{"compound": "β-Ga2O3", "system": "pair made of Li replacing Ga and Be replacing Ga, charge -2, spin 1/2, on the Ga site with 4 O at a mean 1.84 Å and the Ga site with 6 O at a mean 2.00 Å, about C1 symmetry, nucleus: Ga with 4 O at 1.82 to 1.86 Å, 3.57 Å from the atom with the most spin", "method": "HSE", "remark": "the isotropic part lacks core polarization", "⁶⁹Ga principal hyperfine coupling constant (smallest in magnitude) [MHz]": -6.95, "intermediate-magnitude principal value of the ⁶⁹Ga hyperfine tensor [MHz]": -7.99, "principal value of A(⁶⁹Ga) with the greatest magnitude [MHz]": -8.19}